First-principles data

crystal, symmetry, case, method, result
Ti3NSe, Cmcm, -, hybrid DFT (HSE06), electronic density of states near the Fermi level (within about 0.4 eV) 0.427 states/eV per atom
Zr5Sb3Se, P63/mcm, -, DFT (r2SCAN), cell parameter a 8.559 Å; lattice parameter c 6.113 Å
Ti2As, Pnma, "(001) surface, 16.3 Å film", DFT (PBEsol), electron work function 4.07 eV
BaPt2Ga2, P4/nmm, "neutral point defect V_Ba, 30 atoms per supercell, pure elements as reference", DFT (r2SCAN), energy of formation 3.45 eV